DFT results

Crystal	Space group	System	Theory	Remark	Result
Ir5Y2B2	#166	-	DFT-r2SCAN	-	net magnetization 0.00 μB/atom
MoSiO5	#62	-	r²SCAN+U+rVV10	-	bulk modulus 56 GPa
La2ZnO4	I4/mmm	(001) surface	DFT-r2SCAN	-	surface energy 0.94 J/m²
ThO2 (thorium dioxide)	#194	(11-20) face	r²SCAN+rVV10	perhaps lowered by a distortion	surface energy 1.42 J/m²